Computed values

rev-vdW-DF2//r²SCAN+rVV10 gives the reaction Ru(PhEt)(Et-chd) → C16H21Ru* + H* (by C-H scission; Ru(PhEt)(Et-chd) = (1-ethyl-1,4-cyclohexadiene)(ethylbenzene)ruthenium) on TiN(111) terminated by a full O overlayer where the next N plane would sit, with one H per three O (0.93 nm² supercell) (remark: not checked against measurements) a reaction energy with the products still adsorbed, referenced to the separated reactants of 1.13 eV.
transition-state theory on r²SCAN+rVV10 gives (dimethylamino)trimethylsilane adsorbed on bare Ta(110) surface (1.23 nm² surface unit cell, gas-phase pressure of 10 Pa) a log10 of the fractional coverage of physisorbed or chemisorbed intact molecules in equilibrium with the gas at 250 °C, not counting reactions of -3.0.
transition-state theory on r²SCAN+rVV10 predicts that the reaction C6H6N* + NH3 → aniline + NH2* at a full inhibitor layer of aniline (bound by aniline → C6H6N* + ½ H2; 2.7 per nm²) on bare W(110) surface (1.48 nm² surface unit cell, gas-phase pressure of 10 Pa) (remark: this method missed its lab check on layers' densities and losses) has a log10 of the rate constant of the reverse reaction in s⁻¹ at 250 °C of 13.0, an Arrhenius desorption energy E_des of the gaseous product, T = 250 °C of 1.37 eV, a log10 of the attempt frequency for desorption of the volatile product in s⁻¹ at 250 °C of 19.5, a log10 of the first-order rate constant for desorption of the gaseous product in s⁻¹ at 250 °C of 6.3 and a log10 of the reactive uptake coefficient at 250 °C of -13.9.
transition-state theory on optB88-vdW//r²SCAN+rVV10 predicts that the reaction CoCp2 → C10H9Co* + H* (by C-H scission; CoCp2 = bis(cyclopentadienyl)cobalt) at a full inhibitor layer of acetic acid (bound by AcOH → C2H3O2* + ½ H2; 7.6 per nm²) on bare Ru(0001) surface (1.57 nm² surface unit cell, gas-phase pressure of 10 Pa) (remark: not checked against measurements; from a constrained structure, not a true saddle; the inhibitors move aside, over an unknown barrier; with estimated vibrations) has a log10[k(250 °C)/s⁻¹] for the adsorbed precursor state reacting of -41.0.
transition-state theory on r²SCAN+rVV10 gives the reaction SiH3(NSi2H6) → SiH3* + NSi2H6* at a full inhibitor layer of butanethiol (bound by BuSH → C4H9S* + ½ H2; 6.1 per nm²) on bare Cu(111) surface (1.48 nm² surface unit cell, gas-phase pressure of 10 Pa) (remark: not checked against measurements; an inhibitor lifts off the surface, over an unknown barrier; from a constrained structure, not a true saddle; includes a rearrangement of the surface; the inhibitors move aside, over an unknown barrier; with estimated vibrations) a base-10 logarithm of the Arrhenius A factor for reaction from the adsorbed precursor state in s⁻¹ at 250 °C of 10.0 and a log10[k(250 °C)/s⁻¹] for the adsorbed precursor state reacting of -24.3.
transition-state theory on r²SCAN+rVV10 predicts that the reaction Mo(PhEt)(PhEt·H)* + H2 → MoH(PhEt)* + PhEt·H2 on methylated amorphous SiO2 (a model of SiOCH), with 2.8 Si-CH3 and 1.4 OH per nm², carrying the product of O-H* + Mo(PhEt)2 → O-Mo(PhEt)(PhEt·H)* (1.45 nm² cell, gas at 10 Pa) (remark: not checked against measurements; a lower path may exist; one patch of a glass that a learned potential made; the precursor's own reaction is doubtful; the slab may have a lower form) has a log10 of the net rate per site in s⁻¹ at 150 °C, for this reaction in the absence of competing ones of -7.8, a log10 of the net rate per site in s⁻¹ at 250 °C, for this reaction in the absence of competing ones of -5.8, a log10 of the net rate per site in s⁻¹ at 350 °C, for this reaction in the absence of competing ones of -4.5 and a log10 of the net rate per site in s⁻¹ at 450 °C, for this reaction in the absence of competing ones of -3.6.
rev-vdW-DF2//r²SCAN+rVV10 predicts that the reaction C4H10O3P* → C4H9O3P + H* at a full inhibitor layer of butylphosphonic acid (bound by BuPO3H2 → PC4H10O3* + ½ H2; 4.8 per nm²) on bare Pt(111) (1.67 nm² cell) (remark: r2SCAN+rVV10 missed its lab check on layers' densities and losses; the reference surface relaxed to a lower form) has a reaction barrier of 0.85 eV and a reaction energy with products adsorbed of 0.57 eV.
transition-state theory on r²SCAN+rVV10 gives the reaction Ru(tmm)(CO)3 → RuC7H6O3* (in which the surface's O-H bond parts; Ru(tmm)(CO)3 = tricarbonyl(trimethylenemethane)ruthenium) at a full inhibitor layer of (dimethylamino)trimethylsilane (bound by SiMe3(NMe2) + H* → SiC3H9* + C2H7N; 3.1 per nm²) on hydroxylated monoclinic HfO2(-111) surface with 2.3 terminal and 2.3 bridging OH groups per nm² (1.31 nm² surface unit cell, gas-phase pressure of 10 Pa) (remark: not checked against measurements; a higher saddle may lie on the way; with estimated vibrations) an Arrhenius activation energy of the reaction from the adsorbed state at 250 °C of 3.42 eV, a base-10 logarithm of the Arrhenius A factor for reaction from the adsorbed precursor state in s⁻¹ at 250 °C of 11.4, a log10[k(250 °C)/s⁻¹] for the adsorbed precursor state reacting of -21.5 and a lg(r_f / s⁻¹) per site, reverse reaction excluded, T = 250 °C of -31.8.
transition-state theory on optB88-vdW//r²SCAN+rVV10 gives the reaction MoCl5 → MoCl4* + Cl* at a full inhibitor layer of phenylphosphonic acid (bound by PhPO3H2 → PC6H6O3* + ½ H2; 2.0 per nm²) on bare Mo(110) surface (1.54 nm² surface unit cell, gas-phase pressure of 10 Pa) (remark: not checked against measurements; each molecule is taken to wait as the bound ion; from a constrained structure, not a true saddle; the inhibitors move aside, over an unknown barrier; with estimated vibrations) a log10 of the reactive uptake coefficient at 400 °C of 0.0.
transition-state theory on optB88-vdW//r²SCAN+rVV10 predicts that the reaction MoCl5 → MoCl4* + Cl* at a full inhibitor layer of bis(dimethylamino)dimethylsilane (bound by SiMe2(NMe2)2 + H* → SiC4H12N* + C2H7N; 2.0 per nm²), less one molecule per cell, on amorphous MoO3, OH coverage 4.1 nm⁻² (native MoOx model) (1.46 nm² surface unit cell, gas-phase pressure of 10 Pa) (remark: not checked against measurements; a surface atom is drawn up, over an unknown barrier; one patch of a glass that a learned potential made; the product can fall back, so it assumes a further step that takes 1 s; the reference layer relaxed to a lower form; the top may be a constrained point on the way into the layer; with estimated vibrations) has a log10 of the net rate per site in s⁻¹ at 250 °C, for this reaction in the absence of competing ones of -1.7, a log10 of the net rate per site in s⁻¹ at 400 °C, for this reaction in the absence of competing ones of -3.7 and a log10 of the net rate per site in s⁻¹ at 550 °C, for this reaction in the absence of competing ones of -5.4.
rev-vdW-DF2//r²SCAN+rVV10 predicts that the reaction [C6H5FN]* + MoCl5 → Cl* + [C6H5FN]MoCl4 at a full inhibitor layer of FC6H4NH2 (bound by FC6H4NH2 + OH* → C6H5NF* + H2O; 3.6 per nm²) on amorphous Al2O3 with 7.2 OH/nm² (1.11 nm² supercell) (remark: not checked against measurements; from a constrained structure, not a true saddle; one patch of a glass that a learned potential made; the constraint may raise the top; the slab has a lower form) has an E_TS relative to the separated reactants of 0.78 eV.
transition-state theory on ωB97M-V//r²SCAN+rVV10 gives the reaction Ru(dmbd)(CO)2* + H2 → Ru(dmbd)(CO)(H2)* + CO on Si(100)-(2×1), with one H on each dimer atom, carrying the product of Ru(dmbd)(CO)3 → Ru(dmbd)(CO)2* + CO (1.18 nm² surface unit cell, gas-phase pressure of 10 Pa) (remark: not checked against measurements; other bonds change too) a log10[k(250 °C)/s⁻¹] for the adsorbed precursor state reacting of -4.0.
r²SCAN+rVV10 gives bis(ethylbenzene)molybdenum adsorbed on amorphous WO3 with 4.1 OH per nm² (a model of tungsten's native oxide) (1.46 nm² cell) (remark: an electron probably moves on adsorption; one patch of a glass that a learned potential made; the adsorbed molecule is an ion) a shortest adsorbate–surface H–O distance (H of the adsorbate, O of the surface) of 2.22 angstrom and a net Bader charge of the adsorbed molecule of 0.90 e.
optB88-vdW//r²SCAN+rVV10 predicts that the reaction Si-H* + MoCl5 → Si-MoCl4* + HCl on Si0.5Ge0.5(100)-(2×1), with one H on each dimer atom (1.22 nm² cell) (remark: r2SCAN+rVV10 missed its lab check on barriers; one random arrangement of the alloy) has an energy barrier with respect to the adsorbed state of 0.82 eV and an E_TS relative to the separated reactants of -0.17 eV.
r²SCAN+rVV10 gives pentakis(dimethylamido)tantalum adsorbed on pristine cubic TaN(100), distorted (1.54 nm² supercell) (remark: the adsorbed molecule has a nearly broken bond; the ideal slab's distortion is peculiar to this cell) a shortest adsorbate–surface Ta–N distance (Ta of the adsorbate, N of the surface) of 2.09 angstrom, a shortest adsorbate–surface N–Ta distance (N of the adsorbate, Ta of the surface) of 2.22 angstrom, a maximum Ta-N bond elongation upon adsorption of 23 % and a net Bader charge of the adsorbed molecule of -0.29 e.
r²SCAN+rVV10 gives the reaction C4H12NOSi* + H2 → C4H13NOSi + H* at a full inhibitor layer of bis(dimethylamino)dimethylsilane (bound by SiMe2(NMe2)2 + H* → SiC4H12N* + C2H7N; 2.8 per nm²) on wz-CoO(0001) with 5.7 bridging OH nm⁻², as a model of the native oxide on cobalt (1.40 nm² supercell) (remark: this method missed its lab check on layers' densities and losses) an energy barrier with respect to the adsorbed state of 0.76 eV, an E_TS relative to the separated reactants of 0.71 eV, a reaction energy with the products still adsorbed, referenced to the separated reactants of 0.66 eV, an energy of the separated products relative to the separated reactants of 1.69 eV and a desorption energy of the gaseous by-product of 1.03 eV.
r²SCAN+rVV10 gives the reaction C2H5O* + H2 → EtOH + H* at a full inhibitor layer of ethanol (bound by EtOH → C2H5O* + ½ H2; 5.4 per nm²) on bare Co(0001) surface (1.47 nm² supercell) a QTAIM charge of the reacting O atom at the transition state of -1.15 e.
transition-state theory on ωB97M-V//r²SCAN+rVV10 gives H2 adsorbed on m-ZrO2(-111), hydroxylated with 4.5 μ2-OH per nm², bearing the product of O-H* + MoOF4 → O-MoOF3* + HF (1.33 nm² surface unit cell, gas-phase pressure of 10 Pa) (remark: not checked against measurements; includes a rearrangement of the surface) a log10 of the fractional coverage of physisorbed or chemisorbed intact molecules in equilibrium with the gas at 250 °C, not counting reactions of -9.2.
transition-state theory on optB88-vdW//r²SCAN+rVV10 predicts that the reaction [C4H9S]* + Ru(EtCp)2 → EtCp* + [C4H9S]Ru(EtCp) (Ru(EtCp)2 = bis(ethylcyclopentadienyl)ruthenium) at a full inhibitor layer of butanethiol (bound by BuSH + OH* → C4H9S* + H2O; 5.8 per nm²), less one molecule per cell, on OH-terminated hexagonal La2O3(0001) at a coverage of 10.0 OH nm⁻² (1.20 nm² surface unit cell, gas-phase pressure of 10 Pa) (remark: not checked against measurements; from a constrained structure, not a true saddle; other bonds change too; the slab has a lower form; the surface has many forms, and lower ones may exist; with estimated vibrations) has an Arrhenius activation energy of the reaction from the adsorbed state at 250 °C of 6.38 eV, a log10[k(250 °C)/s⁻¹] for the adsorbed precursor state reacting of -48.7 and a log10 of the reactive uptake coefficient at 250 °C of -57.7.
rev-vdW-DF2//r²SCAN+rVV10 gives the reaction C2H3O2* + H2 → AcOH + H* at a full inhibitor layer of acetic acid (bound by AcOH + OH* → C2H3O2* + H2O; 3.8 per nm²) on disordered RuO2 layer on Ru(0001), with 3.8 OH per nm² (a model of ruthenium's native oxide) (1.57 nm² cell) (remark: r2SCAN+rVV10 missed its lab check on layers' densities and losses; its electronic state is in doubt; one patch of a glass that a learned potential made) an energy barrier with respect to the adsorbed state of 0.79 eV, an E_TS relative to the separated reactants of 0.67 eV, a reaction energy with the products still adsorbed, referenced to the separated reactants of 0.66 eV, an energy of the separated products relative to the separated reactants of 1.16 eV and a desorption energy of the gaseous by-product of 0.50 eV.
transition-state theory on rev-vdW-DF2//r²SCAN+rVV10 predicts that butanethiol adsorbed on clean NiAl(110) (0.92 nm² surface unit cell, gas-phase pressure of 10 Pa) (remark: not checked against measurements) has a log10 of the fractional coverage of physisorbed or chemisorbed intact molecules in equilibrium with the gas at 250 °C, not counting reactions of -6.2.
transition-state theory on rev-vdW-DF2//r²SCAN+rVV10 predicts that the reaction Mo(CO)2(NO)* + H2 → MoH(CO)2(NO)* + H* (with that H on an atom that held the fragment) on β-Si3N4(0001) with 6.0 OH and 6.0 NH per nm², carrying the product of O-H* + Mo(MeCp)(CO)2(NO) → O-Mo(CO)2(NO)* + MeCpH (1.50 nm² surface unit cell, gas-phase pressure of 10 Pa) (remark: not checked against measurements; the precursor's own reaction is doubtful; the slab has a lower form; with estimated vibrations) has a log10[k(250 °C)/s⁻¹] for the adsorbed precursor state reacting of 3.3.
HSE06-D3(BJ)//r²SCAN+rVV10 gives H2 adsorbed on AlN(0001), with NH2 on three in four of the top Al atoms and NH3 on the rest, carrying the product of RuCpEt(CO)2 → Ru(C5H5)Et(CO)* + CO (1.00 nm² supercell) (remark: not checked against measurements; the polar slab has an unscreened field; the precursor's own reaction is doubtful) an E_ads of the molecule (negative = bound) of -0.10 eV.
transition-state theory on rev-vdW-DF2//r²SCAN+rVV10 predicts that the reaction C4H9S* → C4H8 + SH* at a full inhibitor layer of butanethiol (bound by BuSH → C4H9S* + H*; 4.4 per nm²) on bare NiSi(010) slab cut from the Pnma cell with b as its shortest edge (1.13 nm² supercell) (remark: r2SCAN+rVV10 missed its lab check on layers' densities and losses; the loss may only thin the layer; the slab has a lower form; with estimated vibrations) has a log10 of the net rate per site in s⁻¹ at 150 °C, for this reaction in the absence of competing ones of -2.2, a log10 of the net rate per site in s⁻¹ at 250 °C, for this reaction in the absence of competing ones of 0.8, a log10 of the net rate per site in s⁻¹ at 350 °C, for this reaction in the absence of competing ones of 2.8 and a log10 of the net rate per site in s⁻¹ at 450 °C, for this reaction in the absence of competing ones of 4.3.